We ran r2SCAN+rVV10 on tetragonal intermetallic PdCu<sub>2</sub>Al<sub>3</sub> (P4/mmm) and found that its formation energy is -0.44 eV per atom.

We ran PET-MAD-S 1.6 (machine-learned potential) on orthorhombic rubidium indium selenide RbInSe (Cmcm) and found that its lowest optical phonon at the zone centre (negative if imaginary) is 44.19 cm⁻¹.

We ran PBEsol on ZnZr3N (Pmmm) and found that its volume is 17.2 Å³ per atom.

When Na2Mg2AsSb (P4mm) is calculated with PBEsol, the volume is 24.8 Å³ per atom.

We ran HSE06 on orthorhombic strontium gold silver germanide SrAu<sub>2</sub>AgGe (Imm2) and found that its volume is 22.6 Å³ per atom.

We ran r2SCAN+SOC on ZrNb3C3 (R3m) and found that its formation energy is -0.68 eV per atom.

We ran HSE06 on Sc2AlN3 (I4/mmm) (+2.25% uniaxial strain along [001]) and found that its calculated band gap is 1.39 eV.

We ran Stillinger-Weber (force field) on trigonal ordered Hg<sub>0.25</sub>Cd<sub>0.75</sub>S<sub>0.5</sub>Te<sub>0.5</sub> (P3m1) and found that its bulk modulus is 48 GPa.

When tetragonal Ag<sub>2</sub>HgSiSe<sub>4</sub> (I-42m) is calculated with SG4 (remark: without LO-TO splitting), the highest zone-center phonon frequency is 401 cm⁻¹.

When 1T-PdSe2 (P-3m1) (+2% uniaxial strain along [0001]) is calculated with r²SCAN, the density of states within about 0.2 eV of the Fermi level is 0.369 states/eV per atom, the mean Fermi velocity is 4.764 10⁵ m/s, the energy relative to the unstrained cell is 0.743 meV/atom and the uniaxial stress, positive in tension is 0.491 GPa.

When monoclinic Na<sub>4</sub>H<sub>2</sub>O<sub>2</sub>BrCl (Pm) (-3% axial strain in the [010] direction) is calculated with r²SCAN, the volume is 15.7 Å³ per atom.

When orthorhombic intermetallic FePt<sub>5</sub> (Cmmm) is calculated with HSE06 (remark: without LO-TO splitting), the highest zone-center phonon frequency is 203 cm⁻¹.

When trigonal Ga<sub>3</sub>NPSb (P3m1) is calculated with LDA (remark: doubtful), the density of states within about 0.2 eV of the Fermi level is 0.183 states/eV per atom.

When trigonal Ga<sub>5</sub>Al<sub>3</sub>N<sub>7</sub>P (P3m1) is calculated with r²SCAN, the lattice constant a is 3.227 Å, the lattice constant c is 21.29 Å, the density is 4.830 g/cm³ and the mean distance to the nearest neighbour is 1.946 Å.

We ran PBEsol on tetragonal barium iridium zinc nitride Ba<sub>2</sub>IrZnN (P4/mmm) (-1% axial strain in the [110] direction) and found that its volume is 24.3 Å³ per atom.

We ran PBEsol on monoclinic VWGe<sub>2</sub>Si<sub>2</sub> (C2/m) (lattice parameters set to TaWGe<sub>2</sub>Si<sub>2</sub> values) and found that its resistivity at 300 K is 20.3 μΩ cm.

When Al3PAs2 (P3m1) is calculated with PET-OMAD-S (machine-learned potential), the shear modulus (Hill average) is 37.35 GPa, the Young's modulus (Hill average) is 95.55 GPa, the elastic constant C11 is 130.0 GPa, the elastic constant C12 is 47.33 GPa, the elastic constant C13 is 38.82 GPa and the elastic constant C33 is 138.8 GPa.

We ran HSE06 on tetragonal strontium silver indium germanide SrAgIn<sub>2</sub>Ge (I4mm) and found that its volume is 25.1 Å³ per atom.

We ran PBEsol on α-SnS (Pnma) (-1.5% isotropic strain within the (001) plane) and found that its energy relative to the unstrained cell is 1.940 meV/atom and its mean in-plane stress, positive in tension is -0.879 GPa.

When monoclinic lanthanum hafnium oxide La<sub>2</sub>Hf<sub>2</sub>O<sub>7</sub> (C2/m) is calculated with PBEsol, the lowest optical phonon at the zone centre (negative if imaginary) is 74.20 cm⁻¹.

When tetragonal Al<sub>2</sub>NP (P-4m2) is calculated with PBEsol (remark: doubtful), the resistivity at 300 K is 51.8 μΩ cm.

When base-centered orthorhombic (BCO) NiTi (-1.5% isotropic strain within the (001) plane) is calculated with HSE06, the calculated band gap is 0.00 eV. In the lab, unstrained NiTi (austenite, Pm-3m) shows a band gap of 0 eV (metallic, no gap).

When monoclinic intermetallic LaRuCo<sub>2</sub> (C2/m) is calculated with r²SCAN, the net magnetic moment is 0.76 μB per atom.

We ran HSE06 on monoclinic ordered InAs<sub>0.25</sub>P<sub>0.75</sub> (Cm) and found that its hole mass (harmonic mean over directions) is 0.185 m_e and its energy of mixing from InP and InAs in the P63mc structure is 4.989 meV/atom.